Calculated properties

| Crystal | Symmetry | Theory | Number of 3d electrons per scandium atom in filled states | E<sub>F</sub>-referenced center of mass of the occupied Sc 3d partial DOS [eV] | Number of 3d electrons per nickel atom in filled states | E<sub>F</sub>-referenced center of mass of the occupied Ni 3d partial DOS [eV] | Number of 3d electrons per zinc atom in filled states | E<sub>F</sub>-referenced center of mass of the occupied Zn 3d partial DOS [eV] |
|---|---|---|---|---|---|---|---|---|
| Zn<sub>8</sub>Ni<sub>3</sub>Sc<sub>3</sub> | Immm, #71 | r²SCAN | 2.1 | -1.94 | 9.0 | -1.90 | 10 | -7.54 |